Calculated properties

MgCrMoO4 (magnesium chromium molybdenum oxide) [No. 74] by r²SCAN+U => lowest zone-center optical mode frequency found in either magnetic configuration 147 cm⁻¹, Γ-point spin-phonon shift 108 cm⁻¹
rhombohedral lanthanum nickel manganite [No. 148] by r²SCAN+U => lowest zone-center optical mode frequency found in either magnetic configuration 44 cm⁻¹, Γ-point spin-phonon shift 16 cm⁻¹